First-principles data

Compound	Space group	Method	Remark	Energy of mixing ΔE_mix (reference states: CaSn₂ and CaAs₂, both in space group Cmcm) [meV/atom]
Ca₄SnAs₇	Cm, monoclinic	r2SCAN meta-GGA	doubtful	1.590